First-principles data

We ran rev-vdW-DF2 on the reaction Si2H6* → 2 SiH3* on Si-terminated TaSi2(10-12) (remark: not checked against measurements; an adsorbate has partly split) and found that its ΔE of reaction with adsorbates at infinite separation is -0.48 eV. When the reaction C6H6 → C6H5* + H* (by C-H scission) on clean (0001) facet of Ru (A = 1.01 nm² per cell) is calculated with RPBE//r2SCAN+rVV10 (remark: not checked against measurements), the energy change of reaction from isolated reactants to adsorbed products is -0.18 eV. We ran rev-vdW-DF2 on dissociation of adsorbed CHCC into CCC* and H* on Al-terminated Al3Ta(110) (remark: not checked against measurements) and found that its ΔE of reaction with adsorbates at infinite separation is 0.44 eV. When the reaction MoCp(CO)2(NO)* + H* → Mo(CO)2(NO)* + CpH* on Mo(321) is calculated with RPBE//rev-vdW-DF2 (remark: this method puts whole depositions too far uphill), the ΔE of reaction with adsorbates at infinite separation is 0.28 eV.